First-principles data

adsorbate-free α-Al2O3(0001), ligand transfer O* + SiF4 → O-SiF3* + F*, which hands F to a top Al atom (originally bonded to 3 O), cell area 1.37 nm²
functional: r2SCAN+rVV10
zero-point correction to the adsorption energy before reaction: 0.03 eV
zero-point vibrational energy correction to the reaction energy, separated reactants to product: 0.01 eV

InGaZnO4 (amorphous), Ga atom (neighbours O at 1.80, 1.88 and 1.90 Å; H at 1.58 Å; nearest metal Zn at 3.23 Å; 1.58 Å from the defect) at an O vacancy holding one H (charge -1; as H on metal; the missing O was bonded to 2 Ga and 1 Zn; nearest metals Zn at 1.6 Å, Ga at 1.8 Å, Ga at 1.9 Å, Zn at 3.2 Å and In at 3.3 Å)
functional: HSE06 on r2SCAN geometries
remark: such values missed their lab check; a learned potential made the glass; it may ionize in a larger cell; metals trap two of the electrons, and in HSE06 such forms are almost never as stable as charge +1
NQCC C_Q for Ga-71: 21.0 MHz
asymmetry parameter of the nuclear quadrupole interaction: 0.83

C dangling bond (backed by three Si, a C adatom over a second-layer C) near the interface of nitrided SiO2 on the polar faces of 4H-SiC, 0.5 Å into the amorphous SiO2 from interface 1, the Si face, (0001), of 4H-SiC against nitrided SiO2, total charge +1, reaction: C-H + H in a bond of the channel → bare C + H2
functional: DFT (r2SCAN)
remark: one path at one site in one model; the bonds that change differ from those named; an end point may not be fully relaxed; more than one step, with one saddle converged; the path dips below its end; only H's modes are counted; the same calculation in HSE06 missed its lab check
ZPE(TS) − ZPE(initial state), H isotope: -0.137 eV
ΔE_ZPE‡ (forward, D): -0.097 eV
zero-point contribution to the barrier of the back reaction with hydrogen: 0.083 eV
ΔZPE‡_rev (D): 0.059 eV
ΔE_ZPE (reaction, H): -0.220 eV
ΔZPE of reaction for D: -0.156 eV

the reaction CO* → C* + O* on Si-terminated tetragonal WSi2(112)
functional: optB88-vdW//rev-vdW-DF2
remark: not checked against measurements; the surface itself rearranges
reaction energy for separately adsorbed reactants and products: -0.78 eV

fcc Al(111) with a single Si adatom per supercell, in-plane cell area 111 Å²
functional: PBEsol + Boltzmann transport
remark: the same calculation in r2SCAN missed its lab check
degree of diffuse electron scattering, 1 - p (0 when purely specular): 0.621
surface-scattering contribution to the resistivity–thickness product per surface, thick-film limit: 5.54 μΩ cm nm
effective diffuse-scattering area per defect: 14.5 Å²
increase in ρt over the clean surface, normalized to 1 defect per nm²: 1.29 μΩ cm nm

surface reaction cyclo[CH(SiCl3)CHCHCHCH]* → cyclo[CH(SiCl2)CHCHCHCH]* + Cl* on a CsCl-type RuSi(110) surface terminated by both Ru and Si
functional: rev-vdW-DF2
remark: not checked against measurements
reaction energy for separately adsorbed reactants and products: -0.78 eV

cubic ceric oxide, point defect Ta_{i}
functional: DD-RSH-CAM
remark: this charge state isn't settled
minimum Ta–O interatomic distance in charge state +5: 1.89 angstrom
minimum Ta–O interatomic distance in charge state +3: 2.20 angstrom
minimum Ta–O interatomic distance in charge state +1: 2.24 angstrom

Nb–Sb pair (neutral atoms, isolated), lowest state found, E(AB) − E(A) − E(B)
functional: scalar-relativistic Hartree-Fock
remark: not checked against measurements
interaction energy at a separation of 1.4 Å: 54.88 eV
interaction energy at a separation of 1.5 Å: 37.34 eV
interaction energy at a separation of 1.6 Å: 25.35 eV
interaction energy at a separation of 1.8 Å: 11.60 eV
interaction energy at a separation of 2 Å: 5.131 eV
interaction energy at a separation of 2.2 Å: 1.806 eV

a-In–Ga–Zn–O with cation ratio In:Ga:Zn = 1:3:6, O atom (of a hydroxyl; neighbours Zn at 1.96 Å (which has 4 O), Zn at 1.96 Å (5 O); H at 0.974 Å; 0.97 Å from the defect) at interstitial H (charge -1; as a hydroxyl; nearest metals Zn at 2.4 Å, Zn at 2.4 Å, Zn at 2.6 Å, Zn at 2.7 Å and In at 2.7 Å)
functional: r2SCAN ΔSCF
remark: a learned potential made the glass; it may ionize in a larger cell; metals trap two of the electrons, and in HSE06 such forms are almost never as stable as charge +1; without the cell's charged background, about 0.2 eV higher per unit of positive charge
O 1s core-level shift (CLS) from the mean O binding energy in the pristine film: 0.77 eV

one additional Ru atom in an amorphous borosilicate network with four B atoms per 15 Si atoms, charge state q = +1, lowest-energy site per supercell, averaged over supercells
functional: DFT (r2SCAN)
remark: this method missed its lab check; the glass is a bond-switching model
distance from Ru to its nearest neighbor: 2.42 angstrom

(01-12) InF3 surface, reaction In* + F* + Hacac(g) → In(acac)* + HF(g) at a top In atom (originally bonded to 6 F), cell area 1.17 nm²
functional: rev-vdW-DF2//r2SCAN+rVV10
remark: not checked against measurements
ΔE_uptake of the ligand: -0.32 eV

benzotriazole adsorbed on Co(0001), with a full layer of H in fcc hollows, molecular adsorbate, areal density 1.19 nm⁻²
functional: r2SCAN+rVV10
remark: not checked against measurements
adsorption energy (negative if bound): -0.75 eV

amorphous MoO3 surface bearing 4.1 OH groups per square nanometer, a model of the native oxide on Mo metal, reaction C4H9S* → C4H8 + SH* at a full inhibitor layer of butanethiol (bound by BuSH + OH* → C4H9S* + H2O; 4.1 per nm²), supercell area of 1.46 nm²
functional: rev-vdW-DF2//r2SCAN+rVV10
remark: r2SCAN+rVV10 missed its lab check on layers' densities and losses; may be too low, as electrons probably enter the slab's coarsely sampled conduction band; one patch of a glass that a learned potential made
energy change of reaction, with the products still adsorbed: 0.99 eV
reaction energy to the separated products: 1.57 eV
ΔE_des (gaseous product): 0.58 eV

amorphous Ga-Zn oxide (Ga:Zn = 5:1), Zn atom (neighbours O at 1.89, 1.91 and 1.93 Å; nearest metal Ga at 2.97 Å; 2.3 Å from the defect) at an O vacancy (charge +1; the missing O was bonded to 1 Ga and 2 Zn; nearest metals Ga at 1.9 Å, Zn at 2.3 Å, Zn at 2.5 Å, Ga at 3.3 Å and Ga at 3.5 Å)
functional: DFT (r2SCAN)
remark: a learned potential made the glass; this form is never the stable one in HSE06
Ns↑ − Ns↓ in the atom's PAW sphere: 0.007 electrons
p component of the local spin magnetization in the PAW sphere: 0.011 electrons
d-orbital spin population in the atom's PAW sphere: 0.006 electrons

a-In–Ga–Zn–O with cation ratio In:Ga:Zn = 1:1:2, O atom (bonded to 1 Ga and 2 Zn; 2.64 Å from the defect) at interstitial H (charge +1; as a hydroxyl; nearest metals Zn at 2.4 Å, Zn at 2.6 Å, Zn at 2.9 Å, In at 2.9 Å and In at 3.4 Å)
functional: DFT (r2SCAN)
remark: such values missed their lab check; a learned potential made the glass
¹⁷O C_Q: 3.49 MHz
asymmetry parameter of the nuclear quadrupole interaction: 0.44

HfO2(-111) (monoclinic, hydroxylated, 2.3 terminal OH nm⁻² + 2.3 bridging OH nm⁻²), C atom (in C2F3O2; bonded to 3 F and C) of the adsorbed product of the step OH* + CF3COOH → O2CCF3* + H2O, adsorbed at an areal density of 0.76/nm²
functional: HSE06 ΔSCF on r2SCAN+rVV10 geometries
remark: its lab check passed, but had no case like this; the product may have lower forms
carbon 1s ionisation energy referred to the adsorbate-free surface's vacuum level after calibration against a single measured line: 297.91 eV

Be–V pair (neutral atoms, isolated), lowest state found, E(AB) − E(A) − E(B)
functional: scalar-relativistic LDA
remark: not checked against measurements
interaction energy at a separation of 0.7 Å: 83.63 eV
interaction energy at a separation of 0.8 Å: 48.59 eV
interaction energy at a separation of 0.9 Å: 28.11 eV
interaction energy at a separation of 1 Å: 16.54 eV
interaction energy at a separation of 1.1 Å: 10.14 eV
interaction energy at a separation of 1.2 Å: 6.670 eV

O-covered Mo(110) (0.50 ML, threefold sites, 2×1), Cl atom (bonded to 3 Mo of the surface) of reacted SiH2Cl2 (split into ClH2Si (on O) and Cl (on Mo)), adsorbed at an areal density of 0.89/nm²
functional: RPBE ΔSCF on r2SCAN+rVV10 geometries
remark: not checked against measurements; other products may be lower
ΔBE(Cl 2p3/2) vs. Cl bonded to Si in SiH2Cl2(g) (adsorbate-free surface work function Φ added): -2.36 eV

free-standing (10-11) film of 4 cation layers cut from hexagonal (P-3m1) La2O3, 3.9 x 3.9 x 6.1 Å reference cell for hkl, uncovered surfaces
functional: r2SCAN+rVV10
remark: not checked against measurements
surface stress along the 3.93 Å cell edge (tensile positive): -3.55 N/m
surface stress ⊥ 3.93 Å cell edge (+ tensile, − compressive): 1.02 N/m
absolute off-diagonal component of the surface stress tensor, with one axis along the 3.93 Å cell edge: 0.01 N/m

tetragonal (P42/nmc) HfO2 with Ce on 3.12% of the cation sites, stress-free, one quasi-random Hf31CeO64 cell
functional: r2SCAN+rVV10
V/N_cation: 33.18 Å^3

gaseous SiCl2(OtBu), name: (tert-butoxo)dichlorosilicon
functional: ωB97X-D3(BJ)
highest Hirshfeld atomic spin density on any Cl atom: 0.12
Hirshfeld spin population on the tert-butoxide ligand: 0.11

Al6Re in Cmcm, No. 63, vacancy-mediated Al self-diffusion jump, Al(8g) → equivalent site, jump length 2.74 Å, fractional displacement (-0.36, 0, 0)
functional: PBEsol + a wind-force scattering model
remark: the same calculation in r2SCAN missed its lab check; its sign is often wrong in transition metals
K (= Z*w·ρ, j ∥ jump direction, negative along the electron flow): 99 μΩ-cm

H interstitial near the o-Hf0.5Zr0.5O2(100)/a-SiO2 interface, 2.7 Å into the amorphous SiO2 from interface 2, bonded to 1 O at charge +1, bonded to 1 Si + 1 Zr at charge -1, Fermi level at the VBM of orthorhombic Hf0.5Zr0.5O2, against H2 molecules
functional: hybrid DFT (HSE06)
remark: one site in one model; its depth differs with its charge; not checked against measurements
formation energy of the -1 charge state: 4.61 eV

an O vacancy in a stack of monoclinic HfO2(010) between Pt(111) electrodes, 7.1 Å from the electrode's outer plane at interface 1, in the monoclinic HfO2, at a site bonded to 3 Hf, 9.4×10¹³ per cm²
functional: hybrid DFT (HSE06)
remark: one site in one model; includes a wider rearrangement of the stack; a lone defect's would differ; includes a false magnetism of the electrode; far spins add noise; not checked against measurements
formation energy at the metal gate Fermi level, chemical potential from O2 molecules: 4.91 eV
energy to transfer this site's O into an inner interstitial site of the electrode (negative if energetically favourable): 6.07 eV
segregation energy of this site's O to the nearer interface (negative = segregation favored): 2.71 eV